- Nb2WMoS8 (space group Pmm2): r2SCAN+D3(BJ) cell parameter a 3.257 Å, unit cell dimension b 12.18 Å, unit-cell edge length c 5.650 Å
- phenacite-type trigermanium tetranitride, (0001) face, 6.2 Å thin film: PBE+D3 valence band maximum below the vacuum level 5.99 eV
- FeB-type titanium monosilicide, (100) face, 9.8 Å thin film: GGA-PBE density of states N(E) averaged over approximately E_F ± 0.2 eV 0.583 states/eV per atom
- In2Ga2As3Sb (space group Amm2): LDA bulk modulus 61 GPa
- TiNi2Al (space group Fm-3m), neutral vacancy on the nickel sublattice, 32-atom supercell, elemental reference states: AM05 (remark: doubtful: it includes the strain energy of another functional's geometry) energy of formation 1.62 eV
- MoRu3 (space group P63/mmc): PW91 density of states N(E) averaged over approximately E_F ± 0.4 eV 0.947 states/eV per atom
- Cd2Zn8Te3S3Se4 (space group Pm): GGA-PBEsol (remark: doubtful: it includes the strain energy of another functional's geometry) ΔH_f -0.53 eV/atom
- Pb3CdS4 (space group R-3m), (11-20) face, 6.1 Å thin film: GGA-PBE valence band maximum below the vacuum level 4.71 eV